N diffusion along the coincidence interface of Cu(111) with bcc Ta(110), 14:10 lattice match, 10.2° rotation, strains of 3.1% and -2.7% in Ta / RPBE (remark: the same calculation in r2SCAN missed its lab check; an idealized interface; the defect probably lies lower away from the interface) / energy of N in the substitutional position above its ground-state configuration there: 0.72 eV / ΔE(N_i) relative to the most stable N state there: 0.00 eV